{"formula": "hexagonal Ti(10-11)/orthorhombic BaTiO3(100) Schottky contact", "xc": "r²SCAN+rVV10 with HSE06 band edges", "remark": "this method failed a lab check: a barrier's change between two metals on one substrate", "electron barrier height [eV]": 0.18, "hole barrier height [eV]": 3.34}
{"formula": "cubic HgF2(111) covered by hexagonal MoSe2(0001)", "xc": "r²SCAN+rVV10", "work of separation [J/m^2]": 0.43, "shortest distance across the interface [Å]": 2.90, "interfacial dipole [eV]": -1.24}
{"formula": "tetragonal SnO(001) covered by cubic CdTe(110)", "xc": "r²SCAN+rVV10", "work of separation [J/m^2]": 0.20, "shortest distance across the interface [Å]": 3.82, "interfacial dipole [eV]": -0.01}
{"formula": "orthorhombic CoGe2(111) covered by monoclinic CuAl(001)", "xc": "r²SCAN+rVV10", "work of separation [J/m^2]": 2.98, "shortest distance across the interface [Å]": 2.45, "work function difference (CuAl minus CoGe2) [eV]": -0.20}
{"formula": "C49-TiSi2/Si(001) stack, with segregated Se", "xc": "r2SCAN", "specific interface energy γi [J/m^2]": 1.21}
{"formula": "tetragonal CuBSe2(110) on a rhombohedral ScBO3(10-14) substrate", "xc": "r²SCAN+rVV10 with HSE06 band edges", "valence band offset of CuBSe2 with respect to ScBO3 [eV]": 3.64, "conduction band offset of CuBSe2 with respect to ScBO3 [eV]": -0.34}
{"formula": "cubic CaO(100) covered by cubic Ni(100)", "xc": "r²SCAN+rVV10", "remark": "this method failed a lab check: work of separation", "work of separation [J/m^2]": 1.44}
{"formula": "Ru in place of Ti at the interface of C49-TiSi2(010) on Si0.5Ge0.5(001)", "case": "1.62×10¹⁴ per cm²", "xc": "r2SCAN", "remark": "an idealized interface; this method failed its lab check", "E(Si site, bulk Si0.5Ge0.5) − E(main interface site) [eV]": 2.57, "E(Ge site, bulk Si0.5Ge0.5) − E(main interface site) [eV]": 2.62, "ΔE(X_Ti, layer 2 of C49-TiSi2), referenced to the main interface site [eV]": 0.00, "substitutional impurity energy on the Ti site in bulk C49-TiSi2, relative to the main interface site [eV]": 1.83}
{"formula": "orthorhombic BaTiO3(010) covered by orthorhombic BiInO3(100)", "xc": "r²SCAN+rVV10", "work of separation [J/m^2]": 2.19, "shortest distance across the interface [Å]": 2.08, "interfacial dipole [eV]": 0.11}
{"formula": "tetragonal ZnSnSb2(110) covered by cubic ErMg(110)", "xc": "r²SCAN+rVV10", "shortest distance across the interface [Å]": 2.69, "interfacial dipole [eV]": -0.56}
{"formula": "W(110) (Im-3m) covered by orthorhombic YScO3(100)", "xc": "r²SCAN+rVV10", "remark": "carriers leaked into the film; an idealized interface; this method failed its lab check", "inverse interface capacitance with both electronic and lattice screening [m²/F]": -0.6, "relaxed-ion EOT penalty [Å]": -0.2}
{"formula": "tetragonal LaOF(100) on an orthorhombic Zn2SnO4(001) [spinel (100)] substrate", "xc": "r²SCAN+rVV10 with HSE06 band edges", "valence band offset of LaOF with respect to Zn2SnO4 [eV]": -0.30, "conduction band offset of LaOF with respect to Zn2SnO4 [eV]": 3.28}
{"formula": "PdSn4 on Ge(001)", "xc": "r²SCAN with HSE06 band edges", "remark": "this method failed its lab check", "electron barrier height [eV]": 0.70, "hole barrier height [eV]": -0.04}
{"formula": "interface between a-B2O3 and Ge", "xc": "dielectric-dependent PBE0", "remark": "a learned potential made the glass; this method failed its lab check", "calculated Eg of the dielectric [eV]": 10.384}
{"formula": "hexagonal Al5C3N(0001) covered by tetragonal Sr3Ti2O7(001)", "xc": "r²SCAN+rVV10", "work of separation [J/m^2]": 1.17, "shortest distance across the interface [Å]": 1.91, "interfacial dipole [eV]": -2.34}
{"formula": "HfNi2Si2/ZnTe(110) stack", "xc": "r²SCAN with HSE06 band edges", "remark": "this method failed its lab check", "electron barrier height [eV]": 1.18, "hole barrier height [eV]": 0.78}